{"formula": "hydroxyl-covered monoclinic HfO₂(1̄11) with OH densities of 2.3 nm⁻² (terminal) and 2.3 nm⁻² (bridging)", "case": "C atom (bonded to N and 3 C; one of 2 alike) of intact adsorbed SiH2(NHtBu)2, surface concentration Γ = 0.76 nm⁻²", "xc": "r²SCAN ΔSCF on r²SCAN+rVV10 geometries", "remark": "its lab check passed, but had no case like this", "carbon 1s ionisation energy referred to the adsorbate-free surface's vacuum level after calibration against a single measured line [eV]": 290.73}
{"formula": "α-cristobalite SiO₂ (101) with silanol number αOH = 4.9 nm⁻² (single silanols)", "case": "C atom (in a molecule with no bond to the surface; bonded to H and 2 O) of intact adsorbed HCOOH, surface concentration Γ = 0.61 nm⁻²", "xc": "PBEsol ΔSCF on r²SCAN+rVV10 geometries", "remark": "its lab check passed, but had no case like this; less sure, as electrons probably drifted into a level that the hole pulls down", "carbon 1s ionisation energy referred to the adsorbate-free surface's vacuum level after calibration against a single measured line [eV]": 295.33}
{"formula": "amorphous Al2O3 with 7.2 OH per nm²", "case": "C atom (bonded to 3 H and C; one of 2 alike) of intact adsorbed SiH3(NEt2), coverage 0.90 per nm²", "xc": "PBEsol ΔSCF on r²SCAN+rVV10 geometries", "remark": "its lab check passed, but had no case like this; one small patch, and a learned potential made the glass; the surface is metastable, as it has a lower form", "carbon 1s ionisation energy referred to the adsorbate-free surface's vacuum level after calibration against a single measured line [eV]": 290.13}
{"formula": "clean NiSi(010) slab (Miller indices referred to the Pnma cell with b shortest)", "case": "C atom (bonded to 3 H and N; one of 3 alike) of intact adsorbed AlH3(NMe3), surface concentration Γ = 0.89 nm⁻²", "xc": "RPBE ΔSCF on r²SCAN+rVV10 geometries", "remark": "its lab check passed, but had no case like this; the thin slab distorts; the surface is metastable, as it has a lower form; at best metastable, as a reacted form is lower; the hole is probably overscreened in this small cell", "carbon 1s electron binding energy below the Fermi level after calibration against a single experimental peak [eV]": 287.44}